Calculated properties

Within SevenNet-l3i5+D3(BJ) (machine-learned potential), a nanosheet of CdI2-type hafnium(IV) selenide (5 layers) is found to have a cleaving energy of 0.45 J/m².